Calculated properties

Compound, Symmetry, Theory, Result
BaZnP2O7, P-1, HSE06, electronic permittivity 2.76; refractive index 1.66; birefringence 0.046; reflectance below the gap 0.062; electronic polarisability 12.7 Å³ per formula unit
olivine-type Ca2SnS4, -, HSE06, electronic permittivity 4.25; refractive index 2.06; birefringence 0.127; reflectance below the gap 0.120; electronic polarisability 23.0 Å³ per formula unit
Ba3Fe2TeO9, "P63mc, no. 186", HSE06, electronic permittivity 4.38; refractive index 2.09; birefringence 0.048; reflectance below the gap 0.125; electronic polarisability 26.1 Å³ per formula unit
Ca4SmO(BO3)3, Cm, r2SCAN, electronic permittivity 3.04; ionic permittivity 7.51; refractive index 1.74; birefringence 0.034; reflectance below the gap 0.073; electronic polarisability 21.9 Å³ per formula unit
CaGe2F6, "C2/c, no. 15", HSE06, electronic permittivity 2.14; refractive index 1.46; birefringence 0.069; reflectance below the gap 0.035; electronic polarisability 11.7 Å³ per formula unit
InGaN2, "Pmc21, no. 26", r2SCAN, electronic permittivity 6.72; ionic permittivity 5.04; refractive index 2.59; birefringence 0.021; reflectance below the gap 0.196; electronic polarisability 8.36 Å³ per formula unit
AgNiFeF6, "P-31c, no. 163", r2SCAN+U and HSE06, electronic permittivity 2.49; ionic permittivity 3.61; refractive index 1.58; birefringence 0.056; reflectance below the gap 0.050; electronic polarisability 9.72 Å³ per formula unit
Zr3SnO8, "P-43m, no. 215", HSE06, electronic permittivity 4.68; refractive index 2.16; birefringence 0.000; reflectance below the gap 0.135; electronic polarisability 17.7 Å³ per formula unit
KFeMo2O8, "P-3m1, no. 164", r2SCAN+U and HSE06, electronic permittivity 3.35; ionic permittivity 5.55; refractive index 1.83; birefringence 0.107; reflectance below the gap 0.086; electronic polarisability 20.8 Å³ per formula unit
Ag3MgF7, "C2/m, no. 12", r2SCAN and HSE06, electronic permittivity 3.21; refractive index 1.79; birefringence 0.210; reflectance below the gap 0.080; electronic polarisability 14.9 Å³ per formula unit; highest polar longitudinal frequency 532 cm-1
double perovskite La2ZnIrO6, -, HSE06, electronic permittivity 5.23; refractive index 2.29; birefringence 0.051; reflectance below the gap 0.153; electronic polarisability 17.6 Å³ per formula unit
CuZnP4O12, "C2/c, no. 15", r2SCAN and HSE06, electronic permittivity 2.69; ionic permittivity 4.42; refractive index 1.64; birefringence 0.040; reflectance below the gap 0.059; electronic polarisability 18.1 Å³ per formula unit
Ca3AsN, "Pnma, no. 62", HSE06, electronic permittivity 7.06; refractive index 2.66; birefringence 0.008; reflectance below the gap 0.205; electronic polarisability 17.0 Å³ per formula unit
Sr4GeSe5, I4, HSE06, electronic permittivity 5.63; refractive index 2.37; birefringence 0.126; reflectance below the gap 0.166; electronic polarisability 42.4 Å³ per formula unit
Zn2SnGeAs4, I-4, r2SCAN, electronic permittivity 13.7; ionic permittivity 1.93; refractive index 3.70; birefringence 0.034; reflectance below the gap 0.330; electronic polarisability 36.9 Å³ per formula unit
Ag2CrS2F, "P-3m1, no. 164", HSE06, electronic permittivity 7.68; refractive index 2.77; birefringence 0.430; reflectance below the gap 0.221; electronic polarisability 16.2 Å³ per formula unit